HSE gives a Mg–Mg defect pair (Mg_C–Mg_C) in diamond (carbon) a metastable (1+/0) thermodynamic transition level above the valence band edge of 1.25 eV, a metastable (1+/0) thermodynamic transition level below the conduction band edge of 4.05 eV, a metastable (0/1-) thermodynamic transition level above the valence band edge of 2.17 eV, a metastable (0/1-) thermodynamic transition level below the conduction band edge of 3.13 eV, a metastable (1-/2-) thermodynamic transition level above the valence band edge of 0.06 eV and a metastable (1-/2-) thermodynamic transition level below the conduction band edge of 5.25 eV.